Computed values

CaZnN (calcium zinc nitride) (P4/nmm, No. 129)
functional: r2SCAN+rVV10
D_calc: 4.29 g/cm^3
energy relative to competing phases: 140 meV/atom
crystal binding energy relative to isolated atoms: 3.53 eV/atom
D(E_F): 0.42 per eV per atom

CsCl-type IrAl
functional: GGA-PBE
D_calc: 13.27 g/cm^3
crystal binding energy relative to isolated atoms: 6.31 eV/atom
D(E_F): 0.21 per eV per atom
expt.: density 13.709 g/cm³ (X-ray)

Be3HCO3(OH) (P1, No. 1)
functional: r²SCAN
D_calc: 2.60 g/cm^3
energy relative to competing phases: 107 meV/atom
crystal binding energy relative to isolated atoms: 5.50 eV/atom

Na3YBr6 (C2/m)
functional: r2SCAN+rVV10
D_calc: 3.58 g/cm^3
energy relative to competing phases: 16 meV/atom
crystal binding energy relative to isolated atoms: 3.58 eV/atom

Pd6As2Te (P-62m)
functional: GGA-PBEsol
D_calc: 10.61 g/cm^3
D(E_F): 0.63 per eV per atom

LiMgAlO3 (C2/m)
functional: r²SCAN
D_calc: 3.50 g/cm^3
energy relative to competing phases: 14 meV/atom
crystal binding energy relative to isolated atoms: 5.52 eV/atom

Mg-Cu-Zn compound MgCuZn (Imma, No. 74)
functional: r²SCAN
D_calc: 5.72 g/cm^3
energy relative to competing phases: -19 meV/atom
crystal binding energy relative to isolated atoms: 2.57 eV/atom
D(E_F): 0.23 per eV per atom

ZrPdGe (zirconium palladium germanide) (Pnma, No. 62)
functional: r2SCAN+rVV10
D_calc: 8.82 g/cm^3
energy relative to competing phases: -153 meV/atom
crystal binding energy relative to isolated atoms: 5.80 eV/atom
D(E_F): 0.06 per eV per atom